SrCa3S4 (space group Cmmm) by r2SCAN -> mean phonon frequency (Sr) 132 cm-1, mean phonon frequency (Ca) 179 cm-1, mean phonon frequency (S) 211 cm-1
gallium aluminum nitride (Ga3AlN4) (space group Pm) by r2SCAN -> highest mode slope 4.5 cm-1/GPa, highest mode Gruneisen parameter 1.26, least Gruneisen parameter of modes from 50 cm-1 -0.3, bulk modulus 201 GPa